Calculated properties

Formula, Symmetry, System, Method, Remark, Result
charge-compensated Nd-doped tetragonal HfO₂ (P42/nmc) with Nd on 18.8% of cation sites and vacancies on 4.69% of O sites, -, "stress-free, one quasi-random Hf26Nd6O61 cell", DFT-PBEsol, "the same calculation in r2SCAN+rVV10 missed its lab check; the tetragonal cell is distorted, and is tetragonal only on average; nearer to cubic than to tetragonal", one third of the trace of the static dielectric tensor at fixed strain 31.7; smallest principal value of εr^S (static) 27.4; intermediate principal value of the clamped static dielectric tensor 31.2; largest principal static εr at constant strain 36.7
wurtzite AlN with Ga on 8.33% of the cation sites, -, "stress-free, one quasi-random Al44Ga4N48 cell", DFT-PBEsol, the same calculation in r2SCAN+rVV10 missed its lab check, "ε∞ perpendicular to c 4.63; electronic contribution-only relative permittivity ε∞,33, 3 ∥ c 4.86"
CH3CH2CHCH2 adsorbed on Ir(211), -, -, rev-vdW-DF2, this method missed its lab check on binding energies, harmonic Gibbs free energy of adsorption at 10 Pa and 200 °C -0.83 eV; harmonic Gibbs free energy of adsorption at 10 Pa and 300 °C -0.55 eV; harmonic Gibbs free energy of adsorption at 10 Pa and 400 °C -0.28 eV
"α-cristobalite SiO₂(101) with mixed OSiMe3/OH termination (2.4 and 2.4 nm⁻², respectively)", -, "etch step (*O)Si(CH3)3 + HCl(g) → *OH + SiCl(CH3)3(g) (HCl breaking the last Si-O back bond), 1.63 nm² cell", r2SCAN+rVV10, -, Bader charge of the reacting O atom at the transition state -1.54 e; Bader charge of the reacting Si atom at the transition state 2.91 e; Bader charge of the reacting Cl atom at the transition state -0.71 e; Bader charge of the reacting H atom at the transition state 0.62 e
CF adsorbed on β-Si3N4(0001) with 6.0 NH2 and 6.0 NH per nm², -, "coverage 0.67 per nm², intact", RPBE-D3//r2SCAN+rVV10, "not checked against measurements; at best metastable, as a reacted form is lower in r2SCAN+rVV10", adsorption energy (negative if bound) -1.06 eV
gaseous SiMe3(OH), -, name: hydroxytrimethylsilane, CCSD(T)//ωB97X-D3(BJ), not checked against measurements, vertical ionization energy 10.43 eV; adiabatic ionization energy 9.46 eV
amorphous phase of MgAl₂O₄, -, "reaction Al-O + H2O → Al-OH + H-O of one molecule with one Al-O bond, at one 1.83 Å bond picked for a low transition state, with the attacked Al bonded to 4 O, and the leaving O to 3 Al at angles of 112° and 131° to the bond", PBE0-D3(BJ) on r2SCAN+rVV10 geometries, a learned potential made the glass, theoretical supercell bandgap at the Γ point prior to insertion of the molecule 5.84 eV; theoretical Γ-point band gap of the supercell in the pre-reaction complex 5.92 eV; theoretical electronic gap of the cell at k = 0 in the transition state (TS) 5.93 eV; theoretical Γ–Γ gap of the periodic cell in the product configuration 5.96 eV
"SiH₂OH(ads) on Si-terminated WSi₂(112), tetragonal phase", -, -, rev-vdW-DF2, "some starts fell apart, so it may be short-lived", "Bader charge on the adsorbate (net) -0.42 e; work-function difference between the surface with and without the adsorbate, one adsorbate per 1.24 nm² -0.45 eV; highest harmonic vibrational frequency of the adsorbate 3593 cm-1"
sulfur–iron neutral-atom pair in isolation, -, "lowest electronic state found, relative to the separate atoms", scalar-relativistic CCSD(T), not checked against measurements, pair interaction energy at an interatomic distance of 1.1 Å 35.86 eV; pair interaction energy at an interatomic distance of 1.2 Å 22.14 eV; pair interaction energy at an interatomic distance of 1.3 Å 13.16 eV; pair interaction energy at an interatomic distance of 1.4 Å 7.120 eV; pair interaction energy at an interatomic distance of 1.5 Å 3.105 eV; pair interaction energy at an interatomic distance of 1.6 Å 0.136 eV
gaseous Si(SiH3)F3, -, name: trifluoro(silyl)silane, r2SCAN-D4//ωB97X-D3(BJ), this method's mean absolute error is over its lab check's limit, vertical ionization energy 11.46 eV
"amorphous mixed oxide of indium, gallium and zinc in the atomic proportions 3:1:1", -, "In atom (bonded to 5 O and 1 H; to 6 O without the defect; 2.29 Å from the defect) at an O vacancy holding one H (charge +1; as H on metal; the missing O was bonded to 3 In and 1 Ga; nearest metals Ga at 2.0 Å, In at 2.3 Å, In at 2.4 Å, In at 2.5 Å and In at 2.9 Å)", DFT (r2SCAN), "such values missed their lab check, which had only other elements; a learned potential made the glass", ¹¹⁵In nuclear quadrupole coupling constant (C_Q) -233 MHz; EFG asymmetry parameter η 0.33
a-InGaZnO₄ model prepared by cooling at 270 K/ps, -, "In atom (neighbours O at 2.09, 2.11, 2.18, 2.20 and 2.31 Å; nearest metal Ga at 2.86 Å; 2.78 Å from the defect) at an O vacancy (charge +1; the missing O was bonded to 2 In, 1 Ga and 1 Zn; nearest metals In at 1.9 Å, Zn at 2.3 Å, In at 2.8 Å, Ga at 3.3 Å and Ga at 3.4 Å)", HSE06 on r2SCAN geometries, a learned potential made the glass; it may ionize in a larger cell; this form is never the stable one in HSE06, local s spin magnetization inside the PAW sphere 0.004 electrons; p-orbital spin population in the atom's PAW sphere 0.000 electrons; on-site d spin population (PAW sphere) 0.000 electrons
aqueous [Mn(NH3)(H2O)6]²⁺, -, "pentagonal bipyramidal, sextet", B3LYP-D4/C-PCM with no outer waters, -, maximum harmonic vibrational wavenumber 3844 cm-1
Ia-3 phase of In₂O₃ with zirconium incorporated at 3.12% of its indium sites (9.5×10²⁰ dopants per cm³), -, "periodic array of neutral dopants, site beside 6 O, at the undoped r2SCAN lattice, site symmetry 2, no spin-orbit coupling", HSE06 on r2SCAN geometries, "this method missed its lab check; another form is close in energy, and other methods may prefer it", shift of the absorption onset to higher energy on filling the rigid bands of the undoped host with as many electrons 1.213 eV; optical effective mass m*_opt from rigidly filling the undoped host's conduction band with as many electrons 0.375 m0; unscreened plasma energy of the undoped host in the rigid-band approximation at the same electron concentration 1.87 eV
parallel-stacked bilayer MoSe₂ in AbA AbA registry, -, "under a vertical pressure of 4 GPa, sites lettered from the bottom, anions in capitals", r2SCAN+rVV10, not checked against measurements, ΔH relative to AbA BcB 207.85 meV per unit cell; vertical separation between the closest atomic planes of neighboring layers 3.462 Å
Σ29 (423)[11-2] symmetric tilt grain boundary in CsCl-type RuAl, -, -, RPBE, not checked against measurements, "work of separation, W_sep 3.45 J/m^2"
m-hafnium dioxide, -, "Snᵢ, in the lowest form on its migration path", DFT-PBEsol, not checked against measurements, "lowest principal elastic dipole moment at charge 0 (positive sign: defect expands the lattice) 11.8 eV; intermediate principal elastic dipole component, charge 0 (sign convention: positive = expansive) 25.8 eV; P1 in the 0 charge state (elastic dipole principal values ordered P1 ≥ P2 ≥ P3, positive for dilatation of the crystal) 30.6 eV"
SiO₂/Si₀.₇₅Ge₀.₂₅(001) strained to Si, -, "Si dangling bond (backed by two Si and one Ge, a model of the Pb1 centre) near the interface, 1.0 Å into the Si0.75Ge0.25 from interface 1, total charge 0, reaction: Si-H + HF → Si-F + H2", DFT (r2SCAN), one path at one site in one model; the reactants have a lower arrangement; not checked against measurements, "Ea,fwd 1.51 eV"
Mo, Im-3m, interstitial S, LAK + defect scattering theory, -, residual resistivity per atomic percent in the dilute limit 13.0 μΩ cm per at.%
gaseous AsH(CF3)⁻, -, "singlet, anion of: hydrido(trifluoromethyl)arsenic", ωB97X-D3(BJ), -, r(As-H) 1.528 Å; r(As-C) 1.986 Å; angle subtended at As by C and H 90 °
Al adatom on a freestanding 1T-phase PtSe₂ monolayer, -, -, r2SCAN+rVV10, depends on the cell's size; the same atoms are lower as another defect; such values missed their lab check, transition level ε(0/+1) measured from the VBM 0.43 eV; transition level ε(0/+1) measured down from the CBM 1.14 eV; (+1/0) charge transition level relative to the vacuum level -5.52 eV
otherwise hydrogen-covered silicon (110) surface, -, "reaction BH3(g) → BH2* + H* (dissociative adsorption; BH2 goes to the Ge atom and H to the Si atom) at two bonded surface atoms (bare Si and bare Ge), 1.25 nm² cell", RPBE//r2SCAN+rVV10, r2SCAN+rVV10 missed its lab check on barriers, "barrier height referenced to the adsorbed state 0.10 eV; saddle-point energy relative to the separated reactants -0.93 eV; Ea,rev 0.30 eV"
"amorphous mixed oxide of indium, gallium and zinc in the atomic proportions 1:2:1", -, "Zn atom (bonded to 3 O; to 4 O without the defect; 2.89 Å from the defect) at interstitial H (charge -1; as a hydroxyl; nearest metals Ga at 2.4 Å, Zn at 2.5 Å, Zn at 2.5 Å, In at 2.6 Å and Ga at 2.8 Å)", HSE06 on r2SCAN geometries, "such values missed their lab check; a learned potential made the glass; metals trap two of the electrons, and in HSE06 such forms are almost never as stable as charge +1", zinc-67 quadrupolar coupling C_Q 17.8 MHz
N at the coincidence interface of Ru(0001) with N-terminated wurtzite AlN(000-1), -, "one solute atom per 0.76 nm², matched at 4:3 surface cells, rotated by 30°, AlN strained by 0.5% and 0.5%", RPBE, "the same calculation in r2SCAN missed its lab check; an idealized interface, with no sites tried inside the AlN", "Rice-Wang change in work of separation per solute atom, solute on the Ru fracture surface (negative if embrittling) -2.41 eV"
phosphorus-doped oxide (PSG) with 1 P per 8 Si (Si₃₂P₄O₇₄ cell), -, "reaction P-O + HCl → P-Cl + H-O of one molecule with one P-O bond, at one 1.57 Å bond picked as typical, with the attacked P bonded to 4 O, and the leaving O to 1 P and 1 Si at an angle of 134° to the bond", r2SCAN+rVV10, the glass is a bond-switching model, theoretical supercell bandgap at the Γ point prior to insertion of the molecule 5.77 eV; theoretical Γ-point band gap of the supercell in the pre-reaction complex 5.76 eV; theoretical electronic gap of the cell at k = 0 in the transition state (TS) 3.98 eV; theoretical Γ–Γ gap of the periodic cell in the product configuration 5.97 eV
second transition state in the aqueous cleavage of the Si-N bond of SiH(OH)2-NHSiH3 (a cluster model of silicon nitride) by acid hydrolysis with H3O⁺, -, "3 further explicit waters, etchant at 1 mol/L, associative path; at this point: Si-N breaks and H transfer", B3LYP-D4/C-PCM, -, r(Si–N_leaving) 2.665 Å; imag. freq. (abs. value) 272 cm-1
*OSiO → *SiO + *O over Rh(211), -, -, RPBE//rev-vdW-DF2, not checked against measurements, "surface reaction energy ΔE, each adsorbate in its own cell 0.18 eV"
reaction Ru(CH2CHCH2)2(cod)* → Ru(cyclo[CCH2CH2CHCHCH2CH2CH])(CH2CHCH2)2* + H* on Ru(0001), -, "cod: 1,5-cyclooctadiene", rev-vdW-DF2, this method puts whole depositions too far uphill, "surface reaction energy ΔE, each adsorbate in its own cell -2.40 eV"
gas-phase dissociative electron attachment e⁻ + Hf(OMe)4(OH2) → Hf(OMe)3(OH2)⁻ (as loosely held pieces) + OCH3, -, -, ωB97M-V//ωB97X-D3(BJ), not checked against measurements, minimum energy thermochemically required for the reaction at 0 K 4.80 eV
"tetragonal (P42/nmc) ZrO2 with Al on 6.25% of the cation sites, Gd on 6.25% of the cation sites and compensating vacancies on 3.12% of the O sites", -, "stress-free, one quasi-random Zr28Al2Gd2O62 cell", r2SCAN+rVV10, -, density 6.080 g/cm3; effective frequency of the polar lattice vibrations 253 cm-1
F–Si(100)(2×1) with one Si–F bond per dimer atom, -, "Cl atom (bonded to Si of the surface) of reacted ZrCl4 (split into Cl3FZr (with F from the slab, on F) and Cl (on Si)), coverage 0.85 per nm²", r2SCAN ΔSCF on r2SCAN+rVV10 geometries, "its lab check passed, but had no case like this; other products may be lower", Cl 2p3/2 XPS binding energy referred to the vacuum level of the surface before adsorption and calibrated to a single measured peak 205.09 eV
polar orthorhombic (Pca21) ZrO2 with Mo on 12.5% of the cation sites and compensating vacancies on 6.25% of the cation sites, -, "stress-free, one quasi-random Zr26Mo4O64 cell, single domain, axis 1 the long one and 3 along the polarization as counted from fluorite", DFT-PBEsol, not checked against measurements; functionals disagree widely, stress-form piezoelectric constant (e33) -1.75 C/m²